C₁₂H₁₂F₆N₄Si (space group P1̄) by r²SCAN+rVV10 shifted to the HSE06 gap -> onset of direct absorption at 1 per μm 4.54 eV, theoretical onset above band gap 0.09 eV, onset of direct absorption at 10 per μm 4.54 eV, direct absorption at 589 nm 0.00 per μm, efficiency of an ideal solar cell 0.5 μm thick by direct absorption 0.0 %
In3Ga (space group Fm-3m) by r2SCAN -> mean Bader basin volume (In) 25.2 Å³, mean Bader basin volume (Ga) 22.7 Å³
PdRh₂Sc₄Sn (space group R3̄m) by r2SCAN -> formation energy -0.86 eV/atom
GaTi₃ (space group Pmmn) by r2SCAN -> mean Bader basin volume (Ti) 14.2 Å³, mean Bader basin volume (Ga) 22.6 Å³
C26H20N6 (space group P-1) by r²SCAN+rVV10 -> formation energy 0.10 eV/atom
Br₄CdCsTl (space group P2₁/m) by r²SCAN+rVV10 -> electron mass (along b) 0.98 m_e, electron mass (at 20° from a) 1.4 m_e, electron mass (at 7° from [101]) 2.4 m_e
La₃MgN₃ (space group P4/mmm) by r2SCAN -> electrons per atom (filled shells, La 5d) 1.6, band centre from the Fermi level (filled shells, La 5d) -2.23 eV, electrons per atom (filled shells, La 4f) 0.2, band centre from the Fermi level (filled shells, La 4f) -1.97 eV, electrons per atom (filled shells, N 2p) 4.1, band centre from the Fermi level (filled shells, N 2p) -2.34 eV
hexagonal CoMnSi by r2SCAN -> log moment slope with log volume 1.04, hydrostatic bulk modulus 166 GPa
C₁₂H₁₃FO₄ (space group P2₁) by r²SCAN+rVV10 -> field gradient Vzz (F) 27.1 ×10²¹ V/m², field gradient's asymmetry (F) 0.20
NiRhAu2 (space group P4mm) by r2SCAN -> unscreened plasma energy of free electrons 5.79 eV, least unscreened plasma energy over polarisations 5.46 eV, plasmonic quality −ε1/ε2 at 633 nm 0.63, sunlight absorbed by an opaque piece 29 %, daylight through a 10 nm film 20 %, width of hyperbolic range 0.00 eV
KCdBO3 (space group P63/mmc) by r²SCAN shifted to the HSE06 gap -> refractive index at 589 nm (across c) 1.75, refractive index at 589 nm (along c) 1.73
CaRh₆Sb₃Si (space group P6̄m2) by r2SCAN -> states at Fermi level with spin-orbit coupling 0.38 per eV per atom